1. CdHgSTe (Pmm2): Stillinger-Weber (force field) V/N 29.0 Å^3/atom